DFT results

formula; space group; method; result
tetragonal HfVSi; I4/mmm, #139; r2SCAN; states at the Fermi level 0.41 per eV per atom
rhombohedral Ti2CuAl3; R-3m, #166; r2SCAN; states at the Fermi level 0.40 per eV per atom
triclinic CsKSiTe2S; P-1, #2; r2SCAN+rVV10; "mean Bader basin volume (Cs) 41.7 Å³; mean Bader basin volume (K) 23.7 Å³; mean Bader basin volume (Si) 11.7 Å³; mean Bader basin volume (Te) 57.0 Å³; mean Bader basin volume (S) 36.1 Å³"
Nb5Cu; P4/mmm; r2SCAN; "colour CIELAB (L*) 82; colour CIELAB (a*) 1; colour CIELAB (b*) 3; colour CIELAB (C*) 3"